Computed values

Calculations on the reaction F3NO(g) → NF3(g) + O(g) with r²SCAN-D4//ωB97X-D3(BJ) (remark: not checked against measurements) yield a BDE at 0 K of 3.34 eV.